Calculated properties

## monoclinic Li2P2S6 (C2/m)
r2SCAN+D4 results
formation energy: -0.68 eV/atom

## Er2FeSi2 (C2/m)
DFT-r2SCAN results
remark: 4f moments left out
largest atomic moment: 2.28 μB
magnetisation: 0.00 T
size of the spin polarisation at Fermi level: 0.0 %
lead of parallel spins over the best other order: -84 meV per magnetic atom

## Y3Si5 on Si, Lu first, doped to 3 × 10²⁰ cm⁻³
DFT-PBE results
work of separation: 2.57 J/m²

## trigonal Ca2Mg3ZnN4 (P-3m1)
DFT-r2SCAN results
volume: 12.9 Å³/atom

## Zr on nitride planes Al·Al·Al·Al·Al·Ga·Ga·Ga·Ga·Ga on GaN at +0.5% strain, In in channel plane 3
Our DFT code (LDA) results
remark: planes in order from the GaN
sheet density: 17.2 10¹²/cm²
mean barrier height: 1.29 eV
least buckling of a nitride plane: 0.54 Å
depth of the electron gas: 5.48 Å
subband splitting: 0.905 eV

## Mo4Sb (P4/nmm)
DFT-r2SCAN results
magnetic moment: 0.00 μB/atom

## tetragonal Th2InAs (P4/mmm)
DFT-r2SCAN results
volume: 30.0 Å³/atom

## SrCu2GeS4 (I222), element: Cu, temperature: 600, vacancies: 0
PET-MAD, by classical dynamics results
remark: an upper limit
log10 of Cu's tracer diffusion coefficient (or its upper limit) at 600 K in the perfect crystal, in dynamics under a universal potential: -8.07 cm²/s
log10 of Cu's ionic conductivity (or its upper limit) at 600 K in the perfect crystal, in dynamics under a universal potential: -3.51 S/cm

## monoclinic BaLaI5 (P2_1/m)
r2SCAN+rVV10 results
density: 4.90 g/cm³
energy above competing phases: 62 meV/atom
cohesive energy: 3.81 eV/atom

## rhombohedral zinc tellurite (R-3)
DFT-HSE06 results
calculated least direct gap: 4.29 eV

## Si–NH–Si(O)(O) dimer functionalized with HO– (left) and –OH (right) at −0.5% applied strain
VASP (PBE, initial state) results
O 1s shift: -0.54 eV
Si 2p shift of the right atom: 1.72 eV

## tetragonal Ba2Ru3ZnP4(001) surface (P4/nmm), same facet, different termination
r2SCAN+rVV10 results
surface energy: 1.22 J/m2

## orthorhombic LiSiBO4 (C222_1)
DFT-r2SCAN results
calculated band gap: 6.96 eV

## ATO-type GaPO4 with Cd and a proton
r2SCAN-D4 geometry with tabulated atomic radii results
largest sphere that passes: 3.6 Å

## orthorhombic Ba2SrSb2 (Pnma)
DFT-HSE06 results
calculated least direct gap: 1.04 eV

## monoclinic SbO(PO4) (C2/c), (11-2) slab
r2SCAN+rVV10 results
surface energy: 1.29 J/m2

## WReSiB (Cmcm), pair: Re W
PET-MAD, in a cluster expansion on structures that the potential relaxed and DFT didn't results
remark: or higher
temperature of full disorder by a learned potential's cluster expansion: 4000 K

## hexagonal SrBe3O4 (P-62c)
DFT-HSE06 results
calculated band gap: 5.75 eV

## Mg2I3 (P-31m), (0001) surface
r2SCAN+rVV10 results
surface energy: 0.07 J/m2

## GaP, doped with 10^16.9 cm⁻³ Mg, grown at 720 °C with anion share 0.5 and 10^−1 bar of hydrogen, annealed at 550 °C
HSE (33% exact exchange) defect energies in mass action results
log10 of the holes per cm³: 16.88

## rhombohedral LiCaH3 (R-3c)
DFT-r2SCAN results
magnetic moment: 0.00 μB/atom

## hexagonal SrPd5(21-31) surface (P6/mmm)
DFT-r2SCAN results
surface energy: 1.42 J/m2

## B2 TiZn(110) surface (Pm-3m)
learned potential, on a structure that it relaxed and DFT didn't results
adsorption energy of Cl by a learned potential, which relaxed the structure: -2.33 eV
adsorption energy of OH by a learned potential, which relaxed the structure: -1.98 eV
adsorption energy of Cl less that of OH by a learned potential, which relaxed the structure: -0.35 eV

## trigonal ordered AlTe0.5Se0.5 (P-3m1)
r2SCAN+D4 results
magnetic moment: 0.00 μB/atom